DFT results

At the HSE level, the HfV2P(100) surface (space group Cmcm, No. 63) (8.3 Å thick layer) shows a calculated band gap of 0.0 eV.

According to vdW-DF2, Cs2TaBr4I2 (space group I4/mmm, No. 139) has a calculated band gap of 0.0 eV.

At the GGA-PBEsol level, Ca2Au4AgAl3 (space group C222, No. 21) shows a density of states within about 0.4 eV of the Fermi level of 0.412 states/eV per atom.

At the GGA-PBEsol level, V_N^× (site 3 of 3) in Hf4ZrC2N3 (space group I4mm, No. 107) (supercell size: 50 atoms, reference: pure elements) shows a defect formation energy of 3.5 eV.

According to GGA-PBEsol, Hf4CuGa (space group P4/mcc, No. 124) has a volume of 19 Å³/atom.

According to HSE, K8Au2TeCl5 (space group Cmmm, No. 65) (two solute atoms far from each other) has a net spin moment of the cell of 2 μB and a largest spin moment on one atom of 0.665 μB.

According to GGA-PBEsol, the CoNi5Cu4(110) surface (space group P4/mmm, No. 123) (5.2 Å thick layer) (remark: doubtful) has a spin polarisation near the Fermi level of -70.11 %.

According to r²SCAN, a neutral O vacancy (next to 2 Ti) in Ba3Ti2MnO9 (space group P-3m1) (45-atom cell) has a net spin moment of the cell of 11 μB and a largest spin moment on one atom of 3.426 μB.

According to MACE-MPA-0 (machine-learned potential), Sc2HfIn3 (space group P4/mmm) has a volume of 22 Å³/atom.

According to PBEsol+DMFT, the ordered MnP0.5As0.5(010) surface (space group Pmn2_1, No. 31) (10.6 Å thick layer) has a largest lasting moment of a d shell in the paramagnet of 2.554 μB and a largest instantaneous moment of a d shell of 2.960 μB.

At the GGA-PBEsol level, the (11-20) surface of Hf2ZnN (space group R-3m) (4.8 Å film) shows a surface energy of 2.1 J/m2.

At the DFT-LDA level, Ta3Nb3Mo2 (space group R-3m) shows a density of states within about 0.4 eV of the Fermi level of 1.128 states/eV per atom.

At the HSE level, a neutral In vacancy in Mg4Pd3In (space group P4/mmm) (32-atom cell) shows a density of states within about 0.4 eV of the Fermi level of 0.284 states/eV per atom.

At the HSE level, the YSO(110) surface (space group Cmce, No. 64) (10.2 Å thick layer) shows an electron affinity of 2.0 eV.

At the r²SCAN level, In_Ni^× in Zr2RhNiCu2In2 (space group P-4m2, No. 115) (calculated in a cell of 32 atoms) shows a mean outward shift of the defect site's first shell of neighbours of 0.142 Å and a largest shift of a host atom of 0.147 Å.

According to r²SCAN, the BaNiSn(001) surface (space group P2_13, No. 198) (3.4 Å thick layer) has a surface energy of 0.8 J/m2.

At the DFT-LDA level, Ga_Pt in Li2PtH6 (space group Fm-3m, No. 225) (substituted fraction x = 1/8) (remark: doubtful: it includes the strain energy of another functional's geometry) shows a substitution energy of 5.2 eV.

According to r2SCAN+rVV10, V_Te^× in Cu2MoTe4 (space group I-4, No. 82) (calculated in a cell of 35 atoms) has a mean outward shift of the defect site's first shell of neighbours of -0.072 Å and a largest shift of a host atom of 0.303 Å.

At the HSE level, the ordered Mg0.5Cd0.5S0.5Te0.5(11-20) surface (space group R3m, No. 160) (6.5 Å thick layer) shows a surface energy of 0.3 J/m2.

According to DFT-LDA, a neutral Ag vacancy (site 2 of 4) in Ag5Cu3 (space group Cm) (32-atom cell, Cu-rich) (remark: doubtful: it includes the strain energy of another functional's geometry) has a defect formation energy of 1.6 eV.

According to HSE, the Zr2PtGa2(100) surface (space group P4/mbm, No. 127) (13.0 Å thick layer) has a calculated band gap of 0.0 eV.

At the r²SCAN level, SrMgHg2Al2 (space group C2/m, No. 12) shows a density of states within about 0.4 eV of the Fermi level of 0.352 states/eV per atom.

According to DFT-LDA, Y3Sc3RhPbSi (space group P-6, No. 174) (remark: doubtful: it includes the strain energy of another functional's geometry) has an energy of mixing from Y3Sc3RhSi2 and Y3Sc3RhPb2 in the P-62m structure of 3.744 meV/atom.

At the HSE level, a neutral Ca interstitial in CaZn (space group Cmcm) (24-atom cell) shows a density of states within about 0.4 eV of the Fermi level of 0.571 states/eV per atom.